First-principles data

Compound & Space group & Functional & min. optical phonon freq. at Γ (imag. as negative) [cm-1] \\
\hline
hexagonal ZrNiP & P-6m2, no. 187 & PET-OMat-S (machine-learned potential) & 145.0 \\
monoclinic Y3Ga2InN6 & C2/m, no. 12 & PET-MAD-S 1.6 (machine-learned potential) & -280.7 \\